r²SCAN gives the (110) surface of B2 LuZn (Pm-3m) a surface energy of 1.34 J/m2.
HSE06 predicts that PtC8S4F12 (P21/c) has a computed band gap of 1.50 eV.
PBEsol predicts that Fe6Si2B (P-62m) has a computed band gap of 0.00 eV.
r²SCAN predicts that a La3CuN3(001) slab (P4/mmm) has a surface energy of 1.01 J/m2.
r²SCAN predicts that an Y2HgTl(331) slab (Fm-3m) has a surface energy of 0.98 J/m2.
optB86b-vdW predicts that ZrSe2S (P21/m) has a net magnetic moment of 0.00 μB/atom.
RPBE gives a Pr3Cu4Sn4(011) slab (Immm) an adsorption energy of N by RPBE of 0.37 eV.
r²SCAN gives V_Ga^× in GaTi3N2 (P63/mmc) a change of the net moment by a vacancy of 0.00 μB.
r²SCAN gives the (110) surface of Ce3Ni6Si2 (Im-3m) an adsorption energy of H by r2SCAN of -0.98 eV, an adsorption energy of S by r2SCAN of -3.20 eV and an adsorption energy of H less that of S by r2SCAN of 2.23 eV.
r²SCAN gives a SrCa3La2Sb2O12(010) slab (P1) a surface energy of 1.21 J/m2.
r²SCANh gives Mg2ZnO3 (P-3m1) a computed band gap of 4.89 eV.
r²SCAN predicts that V_Mn^× in Pt2MnSi (Pnma) (Mn-rich limit) has a formation energy of 1.88 eV.